Compound  Space group  System  Functional  Result
trigonal SnTmRbBr₆  P312  tin-119 Mössbauer spectra  r²SCAN+rVV10  isomer shift against CaSnO3 or SnO2 (Sn) 4.24 mm/s; quadrupole splitting (Sn) -0.06 mm/s; field gradient Vzz (Sn) 0.70 ×10²¹ V/m²; field gradient's asymmetry (Sn) 0.00
tetragonal SnZn₂Ir₄Zr  P4/mmm  tin-119 Mössbauer spectra  DFT (r2SCAN)  isomer shift against CaSnO3 or SnO2 (Sn) 1.08 mm/s; quadrupole splitting (Sn) 0.18 mm/s; field gradient Vzz (Sn) -2.21 ×10²¹ V/m²; field gradient's asymmetry (Sn) 0.00
orthorhombic ordered Pd₂Sn₀.₅Ge₀.₅  Pnma  tin-119 Mössbauer spectra  DFT (r2SCAN)  isomer shift against CaSnO3 or SnO2 (Sn) 1.66 mm/s; quadrupole splitting (Sn) -1.09 mm/s; field gradient Vzz (Sn) 12.8 ×10²¹ V/m²; field gradient's asymmetry (Sn) 0.40
triclinic C₆H₁₈MnN₄Se₃Sn  P1̄  tin-119 Mössbauer spectra  r²SCAN+rVV10  isomer shift against CaSnO3 or SnO2 (Sn) 1.55 mm/s; quadrupole splitting (Sn) 1.04 mm/s; field gradient Vzz (Sn) -11.0 ×10²¹ V/m²; field gradient's asymmetry (Sn) 0.96
α-SnMnLi₂S₄  -  tin-119 Mössbauer spectra  DFT (r2SCAN)  isomer shift against CaSnO3 or SnO2 (Sn) 1.31 mm/s; quadrupole splitting (Sn) -0.07 mm/s; field gradient Vzz (Sn) 0.88 ×10²¹ V/m²; field gradient's asymmetry (Sn) 0.39
hexagonal Sn₂In₃RhSr₃  P6̄2m  tin-119 Mössbauer spectra  DFT (r2SCAN)  isomer shift against CaSnO3 or SnO2 (Sn) 2.07 mm/s; quadrupole splitting (Sn) 2.20 mm/s; field gradient Vzz (Sn) -26.6 ×10²¹ V/m²; field gradient's asymmetry (Sn) 0.00
monoclinic SnGaSr₄  C2/c  tin-119 Mössbauer spectra  DFT (r2SCAN)  isomer shift against CaSnO3 or SnO2 (Sn) 1.92 mm/s; quadrupole splitting (Sn) -1.11 mm/s; field gradient Vzz (Sn) 13.1 ×10²¹ V/m²; field gradient's asymmetry (Sn) 0.36
Na6InSn2  R-3m  119Sn Mössbauer spectrum  DFT (r2SCAN)  isomer shift against CaSnO3 or SnO2 (Sn) 2.08 mm/s; quadrupole splitting (Sn) -1.15 mm/s; field gradient Vzz (Sn) 13.9 ×10²¹ V/m²; field gradient's asymmetry (Sn) 0.00
Y6SnBi2Te3  C2/m  119Sn Mössbauer spectrum  r²SCAN+rVV10  isomer shift against CaSnO3 or SnO2 (Sn) 1.84 mm/s; quadrupole splitting (Sn) -0.11 mm/s; field gradient Vzz (Sn) 1.37 ×10²¹ V/m²; field gradient's asymmetry (Sn) 0.01
La2NiSnO6  P21/c  119Sn Mössbauer spectrum  DFT (r2SCAN)  isomer shift against CaSnO3 or SnO2 (Sn) 0.19 mm/s; quadrupole splitting (Sn) 0.12 mm/s
monoclinic SnFr₂TeSe₂  C2/m  tin-119 Mössbauer spectra  r²SCAN+rVV10  isomer shift against CaSnO3 or SnO2 (Sn) 1.61 mm/s; quadrupole splitting (Sn) 1.19 mm/s; field gradient Vzz (Sn) -13.1 ×10²¹ V/m²; field gradient's asymmetry (Sn) 0.79
Ba4SnTeI2  P2/m  119Sn Mössbauer spectrum  r²SCAN+rVV10  isomer shift against CaSnO3 or SnO2 (Sn) 1.97 mm/s; quadrupole splitting (Sn) -0.32 mm/s; field gradient Vzz (Sn) 3.80 ×10²¹ V/m²; field gradient's asymmetry (Sn) 0.17
hexagonal Sn₂Cu₄Zr₃  P6̄2m  tin-119 Mössbauer spectra  DFT (r2SCAN)  isomer shift against CaSnO3 or SnO2 (Sn) 1.67 mm/s; quadrupole splitting (Sn) 0.72 mm/s; field gradient Vzz (Sn) -8.74 ×10²¹ V/m²; field gradient's asymmetry (Sn) 0.00
trigonal Sn₆NiBa₂  P3̄m1  tin-119 Mössbauer spectra  DFT (r2SCAN)  isomer shift against CaSnO3 or SnO2 (Sn) 2.35 mm/s; quadrupole splitting (Sn) 0.74 mm/s; field gradient Vzz (Sn) -8.86 ×10²¹ V/m²; field gradient's asymmetry (Sn) 0.22
AuCrSnS3  Cmcm  119Sn Mössbauer spectrum  DFT (r2SCAN)  isomer shift against CaSnO3 or SnO2 (Sn) 2.81 mm/s; quadrupole splitting (Sn) 1.20 mm/s; field gradient Vzz (Sn) -13.7 ×10²¹ V/m²; field gradient's asymmetry (Sn) 0.57
Sr2Au4SnSi3  P-4m2  119Sn Mössbauer spectrum  DFT (r2SCAN)  isomer shift against CaSnO3 or SnO2 (Sn) 2.08 mm/s; quadrupole splitting (Sn) 1.15 mm/s; field gradient Vzz (Sn) -13.9 ×10²¹ V/m²; field gradient's asymmetry (Sn) 0.00